DFT results

Within DFT-r2SCAN, hexagonal BeNa6O4 [P6_3mc] is found to have an E_form of -1.7 eV per atom.

hexagonal Al2Ba3Rh3 [P-62m] was studied in vdW-DF3-opt2, where its E_form equals -0.3 eV per atom.

monoclinic Br20FGeNb9O9 [Cm] was studied in DFT-r2SCAN, where its E_form equals -1.7 eV per atom.

Within r2SCAN+rVV10, orthorhombic BiO2Rb [Pbcm] is found to have an E_form of -1.4 eV per atom.

Pb3SbF9 [P4/nmm] was studied in r2SCAN+rVV10, where its E_form equals -2.6 eV per atom.

Within DFT-r2SCAN, WC-type niobium nitride is found to have an E_form of -1.3 eV per atom. In the lab, NbN (phase not stated) shows a formation enthalpy of -56.2 kcal/mol (298 K).

trigonal Mg7NSc2 [P-3m1] was studied in DFT-r2SCAN, where its E_form equals -0.4 eV per atom.

Within r2SCAN+rVV10, tetragonal Hf3Te2 [I4/mmm] is found to have an E_form of -0.7 eV per atom.

rhombohedral F3FrPb [R3m] was studied in r2SCAN+rVV10, where its E_form equals -2.7 eV per atom.

BaMn2As2 [I4/mmm] was studied in DFT-r2SCAN, where its E_form equals -1.0 eV per atom.

CsAu [Fm-3m] was studied in r2SCAN+rVV10, where its E_form equals -0.2 eV per atom.

monoclinic AlBa3GeLaO8 [Pc] was studied in DFT-r2SCAN, where its E_form equals -3.0 eV per atom.

orthorhombic Lu5Pt6Ti [Amm2] was studied in DFT-r2SCAN, where its E_form equals -1.3 eV per atom.

Within DFT-r2SCAN, monoclinic Ca3Hg3Sb4 [P2_1/m] is found to have an E_form of -0.6 eV per atom.

Within SCAN, monoclinic O8Pb6Ti [P2_1/c] is found to have an E_form of -1.5 eV per atom.

Within DFT-r2SCAN, monoclinic Sm2O3 (samarium oxide) [C2/m] is found to have an E_form of -3.7 eV per atom. As measured, it has a formation enthalpy of -1833.4 kJ/mol (B, 298 K).